DFT results

| Crystal | Space group | Case | Functional | Remark | Result |
|---|---|---|---|---|---|
| orthorhombic hafnium titanate | Pnc2, No. 30 | neutral V$_\text{O}$ center (next to 1 Hf and 2 Ti), 24-atom cell, from the pure elements | MS1 | doubtful: it includes the strain energy of another functional's geometry | energy of formation 6.22 eV |
| Y2SnTe4 | C2/m | (001) surface, 20.3 Å film | r2SCAN | - | electron affinity χ 4.50 eV |
| tetragonal Ba-Cu-Sn compound BaCuSn | P4/nmm, No. 129 | La$_\text{Ba}$ center, 1 in 8 | r2SCAN | - | lattice parameter a 4.731 Å; lattice parameter c 7.624 Å; average bond length at the dopant site (10 nearest neighbors) 3.358 Å; atomic volume change ΔΩ/Ω$_0$ -1.618 % |
| Lu2CAt2 | P-3m1 | sheet, 2 layers | HSE06+D3 | - | VBM depth below vacuum 4.67 eV |
| monoclinic LiGaAs$_2$O$_7$ | C2, No. 5 | neutral V$_\text{O}$ center (site 1 of 4), 33-atom cell | r2SCAN+D4 | - | calculated largest energy gap near the Fermi level 2.757 eV; calculated energy gap between occupied and unoccupied states 2.757 eV |
| triclinic lanthanum copper phosphide (La$_2$Cu$_2$P$_3$) | P-1, No. 2 | - | LDA | - | electronic DOS in a window of about ±0.4 eV centered on the Fermi energy 0.165 states/eV per atom |
| monoclinic Ta-W-Al compound Ta$_6$W$_5$Al | C2/m, No. 12 | - | rMS-RPBEl | - | electronic DOS in a window of about ±0.4 eV centered on the Fermi energy 0.661 states/eV per atom |
| trigonal Ni-Ga-Al compound Ni$_3$Ga$_2$Al(10-10) surface | P-3m1, No. 164 | 10.5 Å film | LDA | - | WF 4.87 eV |
| monoclinic yttrium zirconium nitride (YZr$_5$N$_6$) | C2/m, No. 12 | - | LDA | - | electronic DOS in a window of about ±0.4 eV centered on the Fermi energy 0.292 states/eV per atom |
| rhombohedral Rh-Ni compound Rh$_2$Ni$_3$(10-11) surface | R-3m, No. 166 | 6.7 Å film | HSE06 | - | electronic DOS in a window of about ±0.2 eV centered on the Fermi energy 0.392 states/eV per atom; near-E$_F$ spin polarization -22.81 %; highest spin magnetic moment among all atomic sites 1.263 Bohr magnetons |
| Pd6AuCu2Sn3 | Pmmm | - | HSEsol | - | electronic DOS in a window of about ±0.4 eV centered on the Fermi energy 0.337 states/eV per atom |
| tetragonal strontium gold tin germanide (Sr$_2$Au$_4$SnGe$_3$) | P-4m2, No. 115 | - | PBEsol | - | volume per atom 21.9 Å³ per atom |
| scheelite-type zirconium(IV) silicate | - | Ga$_\text{Si}$ center, 1 in 10 | MACE-MPA-0 (machine-learned potential) | - | substitution energy 4.07 eV |
| orthorhombic Pt-Cu-Ag-Zn compound Pt$_6$CuAgZn | Fmm2, No. 42 | - | r2SCAN | - | electronic DOS in a window of about ±0.4 eV centered on the Fermi energy 0.823 states/eV per atom; excess enthalpy over a mechanical mixture of Fmmm Pt$_6$Cu$_2$Zn and Fmmm Pt$_6$Ag$_2$Zn 16.36 meV per atom |
| triclinic indium aluminum antimonide (InAl$_9$Sb$_{10}$) | P1, No. 1 | Ti$_\text{Al}$ center (site 9 of 9), 1 in 18 | HSE06 | - | substitution energy 0.79 eV |
| Fe9Al2Ga | Immm | - | PBEsol | - | total magnetic moment per atom 1.45 μ_B/atom |
| tetragonal yttrium scandium nitride (YScN$_2$) | I4$_1$/amd, No. 141 | - | LDA | - | volume per atom 12.5 Å³ per atom |
| tetragonal manganese nickel phosphide (MnNi$_5$P) | P4/mmm, No. 123 | - | r2SCAN+rVV10 | - | electronic DOS in a window of about ±0.4 eV centered on the Fermi energy 0.617 states/eV per atom; near-E$_F$ spin polarization 7.53 %; highest spin magnetic moment among all atomic sites 3.752 Bohr magnetons |
| NbAu4 | I4/mmm | (001) surface, 10.2 Å film | r2SCAN+SOC | - | calculated band-gap energy 0.00 eV |
| orthorhombic GaB$_4$P$_5$ | Imm2, No. 44 | neutral F$_\text{i}$ center, 30-atom cell, from the pure elements | r2SCAN | - | energy of formation 0.65 eV |
| orthorhombic Cd$_2$ZnSeTe$_2$(100) surface | Cmc2$_1$, No. 36 | 6.6 Å film | sX-LDA | - | electron affinity χ 3.95 eV |
| monoclinic scandium indium aluminum nitride (Sc$_4$In$_3$AlN$_8$) | Pm, No. 6 | neutral N$_\text{i}$ center, 32-atom cell | HSE06 | - | calculated largest energy gap near the Fermi level 0.877 eV; calculated energy gap between occupied and unoccupied states 0.000 eV |
| tetragonal rubidium hexaiodopalladate(IV) | I4/m, No. 87 | (101) face, 12.7 Å film | LAK | doubtful: it includes the strain energy of another functional's geometry | specific surface energy 0.11 J m⁻² |
| chalcopyrite zinc germanium diphosphide | I-42d, No. 122 | Bi$_\text{Ge}$ center, 1 in 16 | vdW-DF-cx | doubtful: it includes the strain energy of another functional's geometry | substitution energy 1.97 eV |
| MnAsSe$_4$ | - | two-dimensional crystal | GAM | - | electronic DOS in a window of about ±0.4 eV centered on the Fermi energy 0.332 states/eV per atom; near-E$_F$ spin polarization 13.99 %; highest spin magnetic moment among all atomic sites 3.115 Bohr magnetons |
| MgLaPdSi2 | I-4m2 | (100) surface, 8.3 Å film | HSE06 | doubtful: it includes the strain energy of another functional's geometry | specific surface energy 1.49 J m⁻² |
| monoclinic lanthanum iron aluminum carbide (La$_2$Fe$_2$Al$_2$C) | C2/m, No. 12 | - | r2SCAN | - | heat of formation -0.19 eV atom⁻¹ |
| ScGeTe4 | Cmc21 | sheet, 2 layers | SOGGA | - | WF 4.88 eV |
| Zr6CuGa2 | P31m | Cd substituting for Ga, 1 in 12 | HSE06 | doubtful: the cells may differ in a second way, such as a distortion that only some of them made, so their differences needn't come from the stated change | substitution energy 1.55 eV |
| orthorhombic tantalum molybdenum selenide (TaMoSe$_4$) | Pmma, No. 51 | - | rev-vdW-DF2 | - | electronic DOS in a window of about ±0.4 eV centered on the Fermi energy 0.565 states/eV per atom |
| V5GaGe2 | C2/c | neutral V vacancy (6-fold site), 32-atom cell | HSE06 | - | electronic DOS in a window of about ±0.4 eV centered on the Fermi energy 0.547 states/eV per atom |
| Rb2PBr5 | I4mm | (100) surface, 15.4 Å film | mBEEF | doubtful: it includes the strain energy of another functional's geometry | specific surface energy 0.11 J m⁻² |